r²SCAN+U predicts that monoclinic PrMn₇O₁₂ has a plasma frequency of 2.22 eV, a rms Fermi velocity of 3.74 ×10⁵ m/s, a resistivity times mean free path of 40.7 ×10⁻¹⁶ Ω m², a lowest plasma frequency of 1.90 eV, a highest plasma frequency of 2.44 eV and a resistivity times mean free path along best axis of 34.2 ×10⁻¹⁶ Ω m².